Simulation summary

With r2SCAN+rVV10, we obtain for an O vacancy with 2 La in place of 2 Hf beside it near the interface of amorphous HfO2 on monolayer WS2 (distance from interface 1 into the amorphous HfO2: 1.1 Å) (remark: one site in one model; the defect moves or rebonds away from this site; a lower structure may be missing; a nearby site is lower; a lower state of another sort isn't counted; not checked against measurements) a passivation reaction energy (negative if exothermic) exchanging atoms with double hcp La and hcp Hf (Fermi level at mid-gap of monolayer WS2) of 1.50 eV.